hydroxylated m-HfO$_{2}$($\bar{1}$11) (2.3 terminal OH and 2.3 μ-OH per nm²), band of the Mo-Cl stretch of Cl bonded to Mo (mixed with the Hf-O stretch of O bonded to Hf and Mo; one mode per cell) at the reacting site before the step O-MoO2Cl* + H2O → O-MoO2(OH)* + HCl (earlier: MoO2Cl2 binds at O-H and loses Cl as HCl), lateral cell size 1.3 nm² by DFT (PBEsol) => avg. bond length (stretching bonds) 2.262 angstrom
amorphous In-Zn mixed oxide with a molar In-to-Zn ratio of 2:1, O atom (bonded to 3 In and 1 Zn at 2.04 to 2.24 Å), defect-free, melt-quenched sample 8 by r²SCAN with semicore states (remark: such values missed their lab check; a learned potential made the glass) => ¹⁷O quadrupolar coupling constant C_Q 1.34 MHz
ferroelectric lithium tantalate (R3c, No. 161), Au$_{i}$ by DD-RSH-CAM (remark: a further charge may be stable; a lower state may be missing; the guest may have taken a host atom's site; this method missed its lab check) => maximum stable charge state, q$_{max}$ 5 e, q$_{min}$ (lowest stable charge state) 0.00 e
aqueous oxalic acid attack on the Zn-O bond joining Zn(OH)(H$_{2}$O)$_{2}$ and OGa(OH)$_{2}$(H$_{2}$O) in a cluster model of an In/Ga/Zn/Sn oxide like IGZO or ITO, extra explicit waters: 3, etchant: 1 M, path: new group binds to the metal first by ωB97M-V/C-PCM//B3LYP-D4 (remark: this method missed its lab check; includes the metal's uptake of water; the metal may hold too few waters; forms with a further bridge, which can be much lower, were left out) => reactant-complex free energy at 25 °C, referenced to the free reactants -67.4 kJ mol⁻¹, Gibbs energy change at 25 °C from the separated reactants to the first intermediate (bond uncleaved, metal bearing a new group other than water) -78.1 kJ mol⁻¹, relative Gibbs energy of TS3 (Zn-O scission, 25 °C, separated reactants = 0) -42.4 kJ mol⁻¹
A-lanthanum oxide, Y$_{La}$-O$_{i}$ associate, charge -1, spin 1/2, about Cs symmetry, nucleus: La with 8 O at 2.37 to 3.21 Å, 2.39 Å from the atom with the most spin, mean of 2 alike by PBEsol on HSE06 geometries (remark: this charge is never the stable one; the isotropic part lacks core polarization) => isotropic part of the ¹³⁹La hyperfine tensor -14.3 MHz, anisotropic ¹³⁹La hyperfine coupling constant b (A∥ = a + 2b) -0.74 MHz
Pd$_{2}$Al$_{3}$ (P$\bar{3}$m1, No. 164), D5₁₃ lattice, sheared in [0001] on (11$\bar{2}$0) with the cell free to relax all other stresses by r2SCAN meta-GGA (remark: the indices depend on the axes' setting, which may be turned 180° about c from the usual one) => minimum eigenvalue of the acoustic tensor at 17.5% shear strain 8.2 GPa
diffusion of the pair of substitutional Cl and a vacancy on Si sites along the (011) twin boundary in C54 TiSi2, with a the shortest axis and c the longest by r2SCAN meta-GGA (remark: not checked against measurements) => defect segregation energy, E$_{seg}$, from the TiSi$_{2}$ bulk to the boundary (negative for attraction) -1.10 eV
low-cristobalite SiO$_{2}$(101) (single-silanol coverage: 4.9 nm⁻²), band of the torsion of OH bonded to Si (2 modes per cell) at the reacting site after the step O-H* + MoCl5 → O-MoCl4* + HCl, lateral cell size 1.6 nm² by rev-vdW-DF2 (remark: such values missed their lab check in r2SCAN+rVV10; the product may have lower forms; less sure, as it couples to atoms that were held) => mean harmonic wavenumber weighted by IR intensity 483 cm⁻¹